First-principles data

When GaScB2N4 (Cm) is calculated with PBEsol, the hole eff. mass (directional harmonic avg.) is 1.199 m0.
When Ga5PAs4 (I-4) is calculated with MACE-MPA-0 (machine-learned potential), the wavenumber of the lowest-lying optical phonon at the Brillouin zone centre (negative if imaginary) is 88.11 cm-1.
We ran AM05 on GaAlBi2 (Pmc2_1) (in the GaAlSb2 lattice) and found that its theoretical E_gap is 0.00 eV.
We ran SCAN on AgInCuSn (Pm) (remark: doubtful: it includes the strain energy of another functional's geometry) and found that its formation enthalpy is 0.08 eV per atom.